Simulation summary

HSE06 ΔSCF on r2SCAN+rVV10 geometries predicts that an N atom (in C8H20HfN2; bonded to 2 C and Hf; one of 2 alike) of the adsorbed product of the step O-Hf(NEt2)3* + H → O-Hf(NEt2)2* + HNEt2 (earlier: Hf(NEt2)4 binds at O-H and loses NEt2 as HNEt2) on α-cristobalite SiO2(101) with 4.9 single silanols per nm² (coverage 0.61 per nm²) (remark: not checked against measurements; the product may have lower forms) has a N 1s BE shift from N bonded to 2 C and Hf in gas-phase TDEAH precursor of -0.02 eV.
RPBE on r2SCAN geometries predicts that the recoil ejection of HfCl2 from the surface of rearranged form of bare monoclinic HfO2(001), then modified (added HCl: 5.7 per nm²) (outward normal recoil on the HfCl$_2$ moiety as a whole, bridging ligands shared with neighbours included, surface coordination 5 Hf-O/1 Cl-Hf, Hf 2.20 Å down from the highest atom, 1.06 nm² surface cell, 0 K) (remark: not checked against measurements) has an energy to remove a neutral HfCl$_2$ fragment to infinity without any relaxation of 14.14 eV.